formula & symmetry & system & method & atomic volume [Å^3/atom] \\
\hline
Ca2Ga2O5 & #46 & +1% isotropic strain within the (001) plane & PET-OMat-S (machine-learned potential) & 13 \\
BaIrSn & #129 & - & GGA-PBEsol & 27 \\
InGa2BP4 & Imm2 & - & GFN1-xTB (tight binding) & 21 \\
Sr2TeSe2 & #139 & at 2 GPa & PET-MAD-S 1.6+D3(BJ) (machine-learned potential) & 29 \\